First-principles data

GGA-PBEsol run on Au2 Ca2 P1 Sb1 (space group P3m1), (11-20) surface, 8.9 Å thick film finished: conduction band minimum below the vacuum level = 3.27 eV
r²SCAN run on As2 Ge3 P1 (space group C2/m), neutral Li_{i}, 36-atom supercell, elemental reference states (remark: doubtful: it includes the strain energy of another functional's geometry) finished: defect formation energy = -0.29 eV
HSE run on Cd3 Mg1 S6 Zn2, (10-10) film, film thickness ca. 12 Å, Miller–Bravais indices {11-20} in the hexagonal parent, Se substitution at the outermost S positions finished: conduction band minimum below the vacuum level = 3.58 eV
GGA-PBEsol run on La3 Mg1 Zn4 (space group R-3m), (10-10) surface, 5.8 Å thick film finished: surface energy σ = 1.01 J/m^2
BEEF-vdW run on Hf5CuSb3 (space group P63/mcm) finished: DOS within ~0.4 eV of E_F = 0.571 states/eV per atom
HSE run on A-type Y2O3 (space group P-3m1), H substituting for O (6-fold site), 3.7% H finished: computed width of the largest electronic gap close to E_F = 5.103 eV, computed HOMO-LUMO gap = 0.207 eV, net μ_spin per cell = 1 μ_B, maximum local spin moment = 0.095 μ_B [experiment: undoped Y2O3 (cubic, Ia-3): band gap 5.6 eV]
BEEF-vdW run on Pt5 Se8 Te2 (space group P-1), Sb_{Se} (site 1 of 4), 1/16 substitution finished: energy of substitution = 0.04 eV
HISS run on Sb1 Zr1 (space group Cmcm), (010) surface, 5.2 Å thick film finished: computed energy band gap = 0.00 eV